Simulation summary

AsSc₃Te₃ (P2₁/m) / r2SCAN+rVV10 / phonon mean free path at 50% cumulative lattice thermal conductivity at 300 K (BTE, r2SCAN) 42.2 nm / four-phonon scattering fraction for heat-carrying modes at 300 K from the Boltzmann transport equation with r2SCAN 4.8 %
Ba₃Fe₃O₁₄Si₂Ta (P321) / r²SCAN / phonon mean free path at 50% cumulative lattice thermal conductivity at 300 K (BTE, r2SCAN) 29.3 nm / four-phonon scattering fraction for heat-carrying modes at 300 K from the Boltzmann transport equation with r2SCAN 8.1 %
HgCd5O6 (C2/m) / r²SCAN / phonon mean free path at 50% cumulative lattice thermal conductivity at 300 K (BTE, r2SCAN) 26.4 nm / four-phonon scattering fraction for heat-carrying modes at 300 K from the Boltzmann transport equation with r2SCAN 10.6 %
HgMg₂Se₃ (Cc) / r2SCAN+rVV10 / phonon mean free path at 50% cumulative lattice thermal conductivity at 300 K (BTE, r2SCAN) 37.5 nm / Tr(κ_L)/3 of the isotopically pure material at 300 K (BTE, r2SCAN functional) 1.28 W m-1 K-1 / four-phonon scattering fraction for heat-carrying modes at 300 K from the Boltzmann transport equation with r2SCAN 27.0 %
FeK₃O₃ (C2/m) / r²SCAN / phonon mean free path at 50% cumulative lattice thermal conductivity at 300 K (BTE, r2SCAN) 8.6 nm / four-phonon scattering fraction for heat-carrying modes at 300 K from the Boltzmann transport equation with r2SCAN 15.0 %
N₂Nb₃ (R-3c) / r²SCAN / phonon mean free path at 50% cumulative lattice thermal conductivity at 300 K (BTE, r2SCAN) 110.8 nm / four-phonon scattering fraction for heat-carrying modes at 300 K from the Boltzmann transport equation with r2SCAN 11.1 %
CuMgSb (Pnma) / r²SCAN / phonon mean free path at 50% cumulative lattice thermal conductivity at 300 K (BTE, r2SCAN) 5.7 nm / four-phonon scattering fraction for heat-carrying modes at 300 K from the Boltzmann transport equation with r2SCAN 21.0 %
Be₂HgSe₃ (Cc) / r²SCAN / phonon mean free path at 50% cumulative lattice thermal conductivity at 300 K (BTE, r2SCAN) 150.8 nm / Tr(κ_L)/3 of the isotopically pure material at 300 K (BTE, r2SCAN functional) 3.20 W m-1 K-1 / four-phonon scattering fraction for heat-carrying modes at 300 K from the Boltzmann transport equation with r2SCAN 16.3 %
O₅SiV₂ (I4₁/amd) / r²SCAN / phonon mean free path at 50% cumulative lattice thermal conductivity at 300 K (BTE, r2SCAN) 12.0 nm / four-phonon scattering fraction for heat-carrying modes at 300 K from the Boltzmann transport equation with r2SCAN 6.6 %
double perovskite MnNiO₆Sc₂ / r²SCAN / phonon mean free path at 50% cumulative lattice thermal conductivity at 300 K (BTE, r2SCAN) 21.9 nm / four-phonon scattering fraction for heat-carrying modes at 300 K from the Boltzmann transport equation with r2SCAN 16.0 %